crystal  symmetry  functional  result
C10H8BrNO3  P2_1, No. 4  r2SCAN+rVV10  first-neighbor distance r(C–H) 1.08 angstrom; first-neighbor distance r(C–O) 1.23 angstrom; first-neighbor distance r(O–N) 1.28 angstrom; nearest-neighbour C–C distance 1.35 angstrom; first-neighbor distance r(C–N) 1.36 angstrom; first-neighbor distance r(C–Br) 1.89 angstrom
CaAg5F8  I-4, No. 82  r2SCAN shifted to the HSE06 gap  ordinary index n_o at 589 nm (E ⊥ c) 1.74; refractive index n_c at 589 nm 1.59
Mg4In3Ga2  C2/m, No. 12  r²SCAN  average volume per atom 21.9 Å³ per atom
TiMnAl2  P4/mmm  r²SCAN  bare plasma frequency ω_pl 4.85 eV; rms Fermi velocity ⟨v_F²⟩^(1/2) 4.88 ×10⁵ m/s; ρ_0 × λ 10.7 ×10⁻¹⁶ Ω m²; min. plasma freq. 4.68 eV; maximum plasma frequency 4.93 eV; ρ_0λ along the best axis 10.5 ×10⁻¹⁶ Ω m²
MgCrO4  Cmcm, No. 63  r2SCAN with spin–orbit coupling  spin splitting ΔE_VB 0.00 meV; valence-band linear Rashba/Dresselhaus spin-splitting coefficient 0.00 eV Å; conduction-electron spin splitting 0.00 meV; spin-splitting parameter α of the conduction band 0.00 eV Å
LaCoSn2  Pnma  r²SCAN  unsigned on-site spin magnetic moment (Co, w/ SOC) 1.45 Bohr magnetons
AgIn(HPO4)2  P2_1/c, No. 14  r²SCAN  ∂E_g/∂p 8.8 meV/GPa; calculated V(dE_g/dV) -0.61 eV; calculated dE_g^dir/d ln V -0.80 eV; incompressibility K 68.7 GPa
VNiRh6  I4/mmm, No. 139  r²SCAN  bare plasma frequency ω_pl 5.50 eV; rms Fermi velocity ⟨v_F²⟩^(1/2) 3.68 ×10⁵ m/s; ρ_0 × λ 6.68 ×10⁻¹⁶ Ω m²; min. plasma freq. 3.74 eV; maximum plasma frequency 6.19 eV; ρ_0λ along the best axis 5.38 ×10⁻¹⁶ Ω m²
Sc3MgCo  P2_1/m, No. 11  r²SCAN  N(E_F) 0.74 per eV per atom
Sr2Mn(BO3)2  R-3m  r2SCAN+U  m_n* parallel to the (001) plane 0.66 mₑ; electron mass parallel to the c-axis 0.35 mₑ
Ta6C5  C2/m, No. 12  r²SCAN  interband imaginary permittivity ε″ at 3 eV 14; interband imaginary permittivity ε″ at 5 eV 10
Y2Ir2In  Immm  r²SCAN  density of states at the Fermi energy including spin-orbit interaction 0.69 per eV per atom
DyZn5  P6/mmm, No. 191  r²SCAN  N(E_F) 0.29 per eV per atom
Ca4Nb2O9  P21/c  r2SCAN shifted to the HSE06 gap  principal refractive index at 589 nm (axis nearly normal to the ab plane) 2.05; refractive index at 589 nm for light polarized at 4° to a 2.08; refractive index n_b at 589 nm 2.10
NdMnGe  P4/nmm, No. 129  r²SCAN  N_5d(E_F) of Nd in states/(eV·Nd atom) 0.11; N_3d(E_F) of Mn in states/(eV·Mn atom) 0.085; N_4s(E_F) of Ge in states/(eV·Ge atom) 0.001; N_4p(E_F) of Ge in states/(eV·Ge atom) 0.022
FeCoAlSi  F-43m, No. 216  r²SCAN  bulk modulus B 215 GPa
C24H40N2O4  P-1, No. 2  r2SCAN+rVV10 shifted to the HSE06 gap  refractive index n at 40° from [010] (λ = 589 nm) 1.56; refractive index at 589 nm for light polarized at 29° to a 1.70; n (λ = 589 nm, E at 34° to c) 1.72
NaLiMn2Br6  R3, No. 146  r2SCAN+U+rVV10  valence-band hole effective mass within the ab plane 4.0 mₑ; hole mass parallel to the c-axis 2.9 mₑ
Hg3(SO4)2(OH)2·H2O  C2/c, No. 15  r2SCAN+rVV10  stiffness coefficient c46 2.6 GPa
Rb3CaV2F9  P-3m1  r2SCAN+U  magnitude of C_Q(V) 0.051 MHz; max. NQR freq. (V) 0.011 MHz
Mg2Ru5SiP2  P4/mbm, No. 127  r²SCAN  interband imaginary permittivity ε″ at 0.5 eV 42; interband imaginary permittivity ε″ at 0.75 eV 27; interband imaginary permittivity ε″ at 1 eV 14; interband imaginary permittivity ε″ at 1.25 eV 13; interband imaginary permittivity ε″ at 1.5 eV 14; interband imaginary permittivity ε″ at 2 eV 13
RaSr3F8  Pm-3m  r²SCAN  B/G ratio 2.21; v_l 4.64 km/s; transverse sound velocity 2.47 km/s; v_m 2.75 km/s; T_Debye 316 K; κ_min 0.79 W/m·K
CsTlV2O6  C2/c, No. 15  r²SCAN  average volume per atom 19.1 Å³ per atom
perovskite RbPdF3  -  r²SCAN  average electron effective mass 1.70 mₑ